DFT results

At the ωB97M-V/SMD//B3LYP-D4 level, the reaction NH3 + SiH(OSiH3)3 → Si(NH2)(OSiH3)3 + H2 in aqueous solution (1 M undissociated species in pure water, implicit solvent only) (remark: checked against only a few measurements) shows a ΔG at 25 °C of -41.1 kJ/mol and an electronic reaction energy of -40.0 kJ/mol. According to optB88-vdW//rev-vdW-DF2, CH3C(O)CHCHC(CC)CC_ads on ruthenium (10-11) (remark: the same calculation in rev-vdW-DF2 missed its lab check) has a formation energy (gas-phase references: CH4, H2O, H2) of 9.14 eV. At the PBEsol ΔSCF on r2SCAN+rVV10 geometries level, an N atom (bonded to H, C and Si, and to Hf of the surface; one of 2 alike) of intact adsorbed SiH2(NHtBu)2 on hydroxylated monoclinic HfO2(-111), with 2.3 terminal OH and 2.3 bridging OH per nm² (coverage 0.76 per nm²) (remark: its lab check passed, but had no case like this) shows a N 1s binding energy (referenced to the vacuum level of the adsorbate-free surface, calibrated to one measured line) of 402.82 eV. According to transition-state theory on optB88-vdW//r2SCAN+rVV10, the reaction HfCl4 → HfCl3* + Cl* (opening one of the surface's Si-O bonds) on noncrystalline SiO2 with a surface Si-CH3 concentration of 4.1 per nm² (1.45 nm² slab cell, gas phase at 10 Pa) (remark: r2SCAN+rVV10 missed its lab check on sticking probabilities; an unconfirmed saddle; may include the release of crowding strain; one patch of a glass that a learned potential made; the slab may have a lower form; with estimated vibrations) has a base-10 logarithm of the per-site net rate in s⁻¹ at 150 °C, assuming no competing reactions of -11.4, a base-10 logarithm of the per-site net rate in s⁻¹ at 250 °C, assuming no competing reactions of -9.2, a base-10 logarithm of the per-site net rate in s⁻¹ at 350 °C, assuming no competing reactions of -7.6 and a base-10 logarithm of the per-site net rate in s⁻¹ at 450 °C, assuming no competing reactions of -6.5. According to r2SCAN-D4//ωB97X-D3(BJ), the capture of a free electron by vapor-phase AlH3(CO) with dissociation to AlH3⁻ + CO (remark: not checked against measurements) has a thermochemical threshold at 0 K of 0.00 eV. At the ωB97M-V//ωB97X-D3(BJ) level, the gas-phase dissociation TeCl(OEt) → Te(OEt) + Cl (remark: not checked against measurements) shows a bond dissociation energy (BDE) at 0 K of 2.74 eV. According to CCSD(T)//PBE0-D3(BJ), the gas-phase reaction Sn(OtBu)2 → Sn(OtBu) + OtBu (remark: not checked against measurements) has a BDE at 298 K of 353.6 kJ/mol. According to DD-RSH-CAM, Cr in an interstitial position in B4C (boron carbide) (Cm, #8) (remark: a lower state may be missing; less sure for a partly filled d or f shell; a charge may not be stable; this method missed its lab check) has a charge-state transition level (3+/2+) referenced to the VBM of 0.02 eV, a charge-state transition level (3+/2+) under the CBM of 4.00 eV, a charge-state transition level (1-/2-) referenced to the VBM of 3.84 eV, a charge-state transition level (1-/2-) under the CBM of 0.17 eV, a charge-state transition level (2-/3-) referenced to the VBM of 3.93 eV and a charge-state transition level (2-/3-) under the CBM of 0.09 eV. At the PBE0-D3(BJ) on r2SCAN+rVV10 geometries level, one He atom in a-SiOC (9 at.% C, H-free, Si42C10O64 supercell) (passing through a ring of 6 Si, 1 C and 5 O at one periodic cell's bottleneck, centred 1.78 Å from the nearest atom of the undisturbed structure, closest contact 2.16 Å between He of the gas and O of the glass) (remark: not checked against measurements; the glass is a bond-switching model) shows an activation energy for permeation, from the gas phase to the top of the easiest path through the glass of 0.65 eV and a migration barrier from the lowest-energy site to the highest saddle point on the most favorable path through the glass of 0.70 eV. According to r2SCAN+rVV10, Hf(MeCp)2Me(OMe) adsorbed on Si(100)-(2×1), with one H on each dimer atom (undissociated, 0.42 molecules/nm²) has a min. nonbonded d(Hf···H), Hf in adsorbate, H in surface of 3.45 angstrom and a largest Δr(Hf–C) upon adsorption of 0.027 angstrom. At the r2SCAN level, an unsupported 1.85-nm-thick nanosheet with (010) faces, made of TiSi2 (titanium disilicide) (Fddd, #70) (cell axes a, b, c in order of increasing length, atomic layers: 27, termination: Si on both faces, unrelaxed outermost Si–Ti interlayer spacing: 0.72 Å) (remark: this method missed its lab check on elements' work functions) shows a work function of 4.52 eV. According to scalar-relativistic MP2, an isolated pair of neutral Xe and Hg atoms (lowest electronic state found, relative to the separate atoms) (remark: not checked against measurements) has a V(r = 2.8 Å) of 0.730 eV, a V(r = 3 Å) of 0.360 eV, a V(r = 3.25 Å) of 0.121 eV, a V(r = 3.5 Å) of 0.014 eV and a V(r = 3.75 Å) of -0.028 eV. According to r2SCAN-D4//ωB97X-D3(BJ), gaseous TiF(NH3) (name: amminefluorotitanium) (remark: not checked against measurements) has a vertical photodetachment energy of the anion of 0.47 eV. At the HSE06 (partly with r2SCAN force constants) + T-matrix and Boltzmann transport level, substitutional Co on the C site in β-silicon carbide (1E20 defects/cm3 of charge +1, Co shifted off its lattice site (interstitial-like, adjacent vacancy), phonon scattering by carriers not included) (remark: the same calculation in r2SCAN missed its lab check on dopants that give free carriers; the defect's scattering is probably a little low; from a small supercell, whose images affect the defect strongly; rough, as a distortion around the defect is nearly unstable) shows an average rate of phonon scattering by defects at 2 THz from bond-stiffness changes alone of 1.8 ns⁻¹, an average rate of phonon scattering by defects at 3 THz from bond-stiffness changes alone of 38 ns⁻¹, an average rate of phonon scattering by defects at 4 THz from bond-stiffness changes alone of 230 ns⁻¹, an average rate of phonon scattering by defects at 6 THz from bond-stiffness changes alone of 41 ns⁻¹, an average rate of phonon scattering by defects at 8 THz from bond-stiffness changes alone of 140 ns⁻¹ and an average rate of phonon scattering by defects at 12 THz from bond-stiffness changes alone of 130 ns⁻¹. At the r2SCAN+rVV10 level, lanthanum and germanium co-doped monoclinic HfO2 (P21/c) on 12.5% and 6.25% of cation sites respectively, with 3.12% of O sites vacant for charge compensation (zero stress, one Hf26La4Ge2O62 special quasirandom structure (SQS)) (remark: not checked against measurements; the monoclinic phase is strongly distorted) shows a calculated band gap (counting any defect levels) of 4.0 eV. According to ωB97M-V/C-PCM//B3LYP-D4, SiH2(SiH3)-SiH3 + OH⁻ + N(CH3)4⁺ (aqueous Si–Si cleavage, Si cluster model) (microsolvated by 3 additional H2O, c(preassociated etchant) = 1 mol/L, associative path) (remark: this method missed its lab check; the change with temperature is unreliable) has a log₁₀(k_TST/s⁻¹) per bond (80 °C, [preassociated etchant] = 1 M) of 5.6. According to ωB97M-V/SMD//B3LYP-D4 with no outer waters, the aqueous conversion of [Ti(C6H6NO6)(OH)(H2O)] (distorted octahedral, singlet, ligand bound by 1 amine N and 3 carboxyl O) to [Ti(C6H7NO6)(OH)2] (octahedral, singlet, ligand bound by 1 amine N and 3 carboxyl O, protonated at carboxyl O) (balanced by liquid water; ligand, in any protonation state: nitrilotriacetate) (remark: not checked against measurements) has a standard free energy change ΔG° at 25 °C of 8.6 kJ/mol. At the r2SCAN+rVV10 level, one CH4 molecule in amorphous SiOCN network in which 11% of the atoms are hydrogen (simulation cell Si40O40N18C10H14) (most stable site in a single supercell, center 2.94 Å from the nearest unperturbed host atom, shortest guest–host distance d(H–H) = 2.45 Å, static) (remark: the glass is a bond-switching model) shows a 7th highest harmonic frequency from the guest-only partial Hessian of 1320 cm^-1, a 8th highest harmonic frequency from the guest-only partial Hessian of 1310 cm^-1, a 9th highest harmonic frequency from the guest-only partial Hessian of 1300 cm^-1, a 10th highest harmonic frequency from the guest-only partial Hessian of 160 cm^-1, a 11th highest harmonic frequency from the guest-only partial Hessian of 140 cm^-1 and a 12th highest harmonic frequency from the guest-only partial Hessian of 90 cm^-1. According to transition-state theory on r2SCAN+rVV10, the reaction Zr(NMe2)4 → C8H23N4Zr* + H* (by C-H scission; Zr(NMe2)4 = tetrakis(dimethylamido)zirconium) at a full inhibitor layer of bis(dimethylamino)dimethylsilane (bound by SiMe2(NMe2)2 → SiC4H12N* + C2H6N*; 1.3 per nm²) on bare W(110) (1.48 nm² cell, gas at 10 Pa) (remark: not checked against measurements; assumes that the H is carried off; other bonds change too; with estimated vibrations) has a base-10 logarithm of the per-site net rate in s⁻¹ at 150 °C, assuming no competing reactions of -14.2, a base-10 logarithm of the per-site net rate in s⁻¹ at 250 °C, assuming no competing reactions of -12.9 and a base-10 logarithm of the per-site net rate in s⁻¹ at 350 °C, assuming no competing reactions of -11.9. At the PBE0-D3(BJ)//ωB97X-D3(BJ) level, the gas-phase dissociation HfH(NMe2)2 → Hf(NMe2)2 + H (remark: not checked against measurements) shows a bond dissociation energy (BDE) at 0 K of 3.04 eV. According to r2SCAN+rVV10, a full inhibitor layer of pivalic acid (bound by tBuCOOH + NH2* → C5H9O2* + NH3) on non-crystalline Si3N4 with 4.3 surface NH2 and 4.3 surface NH per square nanometer (1.16 nm² surface unit cell, packing density 3.4 molecules/nm²) (remark: one patch of a glass that a learned potential made; the slab has a lower form) has a diameter of the largest hole left once the weakest-bound molecule is removed of 4.2 angstrom, a projected vdW area of the molecules per unit surface area, overlaps counted once of 0.94, a D_max of the openings in the layer of 0.9 angstrom and a mean z_top of the molecules above the surface of 4.2 angstrom. At the r2SCAN+rVV10 level, the reaction NH2* + EtOH → OEt* + NH3 (EtOH = ethanol) on AlN(0001) surface terminated by NH2 on three quarters of the top Al and by NH3 on the remaining quarter (1.00 nm² surface unit cell) (remark: the polar slab has an unscreened field) shows a length of the new Al-O bond in the product of 1.77 angstrom. According to scalar-relativistic MP2, a free pair of neutral gallium and hafnium atoms (lowest state found, referenced to the free atoms) (remark: not checked against measurements; lacks spin-orbit coupling, which matters here) has a V(r = 1 Å) of 165.2 eV, a V(r = 1.1 Å) of 104.4 eV, a V(r = 1.2 Å) of 66.71 eV, a V(r = 1.3 Å) of 42.93 eV, a V(r = 1.4 Å) of 27.74 eV and a V(r = 1.5 Å) of 17.95 eV. According to RPBE on r2SCAN geometries, tantalum vacancy defect in the amorphous phase of Ta4N (averaged over sites) (remark: not checked against measurements; a learned potential made the glass; sites were chosen for an easy hop of the host's atom) has an Em (adjacent Ta atom into the vacancy) of 0.75 eV. According to transition-state theory on optB88-vdW//r2SCAN+rVV10, the reaction O-H* + Ru(dmpd)2 → O-Ru(dmpd)* + Hdmpd (Ru(dmpd)2 = bis(2,4-dimethylpentadienyl)ruthenium) on native oxide of molybdenum, modeled as amorphous MoO3 with 4.1 OH per nm² (1.46 nm² slab cell, gas phase at 10 Pa) (remark: r2SCAN+rVV10 missed its lab check on sticking probabilities; an upper limit; from a constrained structure, not a true saddle; one patch of a glass that a learned potential made; with estimated vibrations) has a log10 of the reaction probability at 250 °C of -6.8. According to ωB97M-V//ωB97X-D3(BJ), the gas-phase dissociation NiCl2(NCMe) → NiCl(NCMe) + Cl (NCMe: acetonitrile) (remark: not checked against measurements) has a bond dissociation energy (BDE) at 0 K of 2.95 eV. According to r2SCAN+rVV10, RuO4 adsorbed on bare molybdenum(110) (1.12 nm² surface unit cell) has a shift in the slab cell's dipole moment caused by adsorption (positive end towards vacuum counted as positive) of -0.30 e Å, a work function change upon adsorption of 0.44 eV, a zero-point correction to the adsorption energy, ΔE_ZPE of -0.01 eV and a harmonic adsorption entropy at 250 °C and 1 bar of -182 J/(mol K). According to ωB97M-V/SMD//B3LYP-D4, the first transition state in the aqueous cleavage of the Si-O bond of Si(OSiH3)2(CH3)-OSiH3 (a cluster model of a low-k organosilicate) by H2O2 (keeping its O-O bond) (3 further explicit waters, etchant at 1 mol/L, associative path; at this point: Si-O forms and 2 H transfers) has a Wiberg bond index (WBI) for the Si-O bond to the departing group of 0.65, an IAO charge on the central Si atom of 1.75 e, an IAO partial charge of the leaving oxygen atom of -0.99 e and a WBI(Si–O, forming) of 0.45. At the r2SCAN on r2SCAN+rVV10 geometries level, the reaction P-O + NH3 → P-NH2 + H-O of one molecule with one P-O bond in borophosphosilicate glass with three B and two P to 14 Si (modelled as Si28B6P4O75) (lowest found in a search over such bonds) (remark: barely checked against measurements; the glass is a bond-switching model; probably about 0.2 eV too low, to judge by coupled cluster on molecules) shows a ΔE‡ (relative to the separated gas molecule and glass) of 1.21 eV. According to PBEsol ΔSCF on r2SCAN+rVV10 geometries, a surface Ti atom (bonded to 5 N, and to N of the adsorbate; 0.2 Å above the adsorbate-free surface's top heavy atom) beside the adsorbed product of the step Hf(NMe2)4 → Hf(NMe2)3* + NMe2* on bare TiN(100) (coverage 0.86 per nm²) (remark: its lab check passed, but had no case like this; the program warned about the relaxation's electronic state; its calibration, in a metal, may not carry over; the product may have lower forms) has a BE(Ti 2p3/2) relative to the Fermi edge with single-line experimental calibration of 455.16 eV. According to HSE06 on r2SCAN+rVV10 geometries, nonpolar orthorhombic Pbcn Hf0.5Zr0.5O2 co-doped with 6.25% Y on the cation sublattice and 3.12% F on the anion sublattice (zero stress, one Hf15Zr15Y2O62F2 special quasirandom structure (SQS)) (remark: not checked against measurements) has a highest occupied energy level vs. that of the polar Pca2_1 polymorph, aligned on the anions of -0.33 eV and a conduction-band-minimum shift from the polar Pca21 phase's value, anion-aligned of 0.21 eV. According to r2SCAN-D4//ωB97X-D3(BJ), the gas-phase ligand exchange Ni(EtCp)2 + AlH3 → NiH(EtCp) + AlH2(EtCp) (remark: not checked against measurements) has a ΔHTS (T = 298 K, triplet, step 1/2, rel. to separated reactants) of -17.5 kJ/mol.